Computed values

Within LAK ΔSCF on r2SCAN geometries, amorphous In-Ga-Zn oxide (In:Ga:Zn = 3:1:2) (defect-free, quenched sample 3) (remark: such values missed their lab check; a learned potential made the glass) is found to have a change in the mean O 1s − In 3d binding energy difference relative to crystalline In2O3 of 0.06 eV, a Δ(ΔBE) vs. crystalline β-Ga2O3 (mean O 1s BE minus mean Ga 2p BE) of -0.37 eV and a change in the mean O 1s − Zn 2p binding energy difference relative to crystalline ZnO of -0.46 eV.
Within r2SCAN ΔSCF, melt-quenched amorphous InGaZnO4 (quench rate 270 K/ps) (quenched sample no. 3, free of defects) (remark: such values missed their lab check; a learned potential made the glass) is found to have a change in the mean O 1s − In 3d binding energy difference relative to crystalline In2O3 of 0.07 eV, a Δ(ΔBE) vs. crystalline β-Ga2O3 (mean O 1s BE minus mean Ga 2p BE) of -0.32 eV and a change in the mean O 1s − Zn 2p binding energy difference relative to crystalline ZnO of -0.31 eV.
Within LAK ΔSCF on r2SCAN geometries, In-Ga-Zn oxide (amorphous, 4:2:3 metal atomic ratio) (no defects) (remark: such values missed their lab check; a learned potential made the glass) is found to have a change in the mean binding-energy difference O 1s less In 3d (relative to crystalline In2O3, highest of 6 quenched samples) of 0.16 eV, a run-to-run scatter (1σ, 6 melt-quench runs) of the change in average ΔEB(O 1s − In 3d) of 0.07 eV, a change in the mean binding-energy difference O 1s less Zn 2p (relative to crystalline ZnO, mean over 6 quenched samples) of -0.29 eV, a change in the mean binding-energy difference O 1s less Zn 2p (relative to crystalline ZnO, lowest of 6 quenched samples) of -0.39 eV, a change in the mean binding-energy difference O 1s less Zn 2p (relative to crystalline ZnO, highest of 6 quenched samples) of -0.19 eV and a run-to-run scatter (1σ, 6 melt-quench runs) of the change in average ΔEB(O 1s − Zn 2p) of 0.08 eV.
a-InZnO (In:Zn = 1:1) (quenched sample no. 4, free of defects) was studied in r2SCAN ΔSCF (remark: such values missed their lab check; a learned potential made the glass), where its change in the mean O 1s − In 3d binding energy difference relative to crystalline In2O3 equals -0.08 eV and its change in the mean O 1s − Zn 2p binding energy difference relative to crystalline ZnO equals -0.57 eV.